According to HSE06 + SOC, rhombohedral Bi3InS6 (No. 160) has an intrinsic charge-carrier density (ni, 600 K) of 1.3e+16 per cm³ and an intrinsic charge-carrier density (ni, 900 K) of 3.8e+17 per cm³.

According to r2SCAN+U and HSE06, monoclinic FeNiO12V4 (No. 5) has an elastic constant C46 of 6.1 GPa.

According to HSE06 + SOC, orthorhombic AsMgPSi (No. 24) has an intrinsic electrical conductivity in the a direction divided by the relaxation time at 900 K of 3.9e-05 ×10¹⁸ per Ω m s, an undoped conductivity σ along lattice vector b divided by scattering time τ at 900 K of 3.9e-05 ×10¹⁸ per Ω m s and a σc/τ (undoped, 900 K) of 4e-05 ×10¹⁸ per Ω m s.

At the DFT-r2SCAN level, monoclinic CdH2O2 (No. 8) (remark: signs depend on the cell's orientation) shows a piezoelectric matrix element e11 (stress-charge form) of -0.53 C m⁻², a piezoelectric matrix element e12 (stress-charge form) of -0.38 C m⁻², a piezoelectric matrix element e13 (stress-charge form) of -0.07 C m⁻², a piezoelectric matrix element e15 (stress-charge form) of 0.10 C m⁻², a piezoelectric matrix element e24 (stress-charge form) of -0.17 C m⁻² and a piezoelectric matrix element e26 (stress-charge form) of -0.55 C m⁻².

According to HSE06 + SOC, electron carriers in monoclinic Al2As4Sr3 (No. 15) has a maximum power factor per unit relaxation time (PF/τ) at room temperature of 14 ×10¹⁰ W/(m K² s), a maximum power factor per unit relaxation time (PF/τ) at 600 K of 31 ×10¹⁰ W/(m K² s) and a maximum power factor per unit relaxation time (PF/τ) at 900 K of 43 ×10¹⁰ W/(m K² s).

At the DFT-r2SCAN level, orthorhombic AlCuS4Sn (No. 74) shows a calculated min. direct gap (incl. SOC) of 0.87 eV.

At the DFT-r2SCAN level, tetragonal Ca3O8Ta2 (No. 88) shows an energy above the convex hull of 25 meV atom⁻¹, a cohesive energy per atom of 6.76 eV atom⁻¹, a density ρ of 5.93 g cm⁻³ and an energy of formation including the spin-orbit interaction of -3.309 eV atom⁻¹.

According to HSE06 + SOC, electron carriers in orthorhombic CoGeTa (No. 62) has a thermoelectric power at 600 K and a carrier density of 1e+18 cm⁻³ of 8 μV K⁻¹, a thermoelectric power at 600 K and a carrier density of 1e+19 cm⁻³ of 8 μV K⁻¹, a thermoelectric power at 600 K and a carrier density of 1e+20 cm⁻³ of 6 μV K⁻¹ and a thermoelectric power at 600 K and a carrier density of 1e+21 cm⁻³ of -16 μV K⁻¹.